DFT results

compound  space group  method  result
Nb3Mo3Ni2  P4mm  HSE  lowest optical phonon frequency at Γ (imaginary shown as negative) 122.4 cm^-1
Pb2LaBiO6  C2/m  SOGGA  lowest optical phonon frequency at Γ (imaginary shown as negative) -34.68 cm^-1
Na2ZrSO6  #148  GGA-PBEsol  lowest optical phonon frequency at Γ (imaginary shown as negative) 44.77 cm^-1; average high-frequency dielectric constant 4.292; mean long-wavelength refractive index 2.072; signed birefringence (n_ε − n_ω) 0.001
Pb2Mg2SnSe5  #160  PET-MAD-S 1.6 (machine-learned potential)  lowest optical phonon frequency at Γ (imaginary shown as negative) 20.37 cm^-1
Cd5OSe4  I-4m2  MACE-MPA-0 (machine-learned potential)  lowest optical phonon frequency at Γ (imaginary shown as negative) 28.10 cm^-1
HfZrAg  #129  N12  lowest optical phonon frequency at Γ (imaginary shown as negative) 65.01 cm^-1
Ag8Pb  #139  GGA-PBEsol  lowest optical phonon frequency at Γ (imaginary shown as negative) 67.59 cm^-1
YAlTa2O8  #3  MACE-MPA-0 (machine-learned potential)  lowest optical phonon frequency at Γ (imaginary shown as negative) 68.89 cm^-1
Ca2MgAg4Al3  #115  HSE  lowest optical phonon frequency at Γ (imaginary shown as negative) 48.55 cm^-1
AgLi2LaBi2  P-3m1  PET-OMAD-S (machine-learned potential)  lowest optical phonon frequency at Γ (imaginary shown as negative) 32.99 cm^-1
TiZr2Cu  #99  GGA-PBEsol  lowest optical phonon frequency at Γ (imaginary shown as negative) 109.1 cm^-1
Mn2Pt3Au3  Pmmm  MACE-MPA-0 (machine-learned potential)  lowest optical phonon frequency at Γ (imaginary shown as negative) 57.05 cm^-1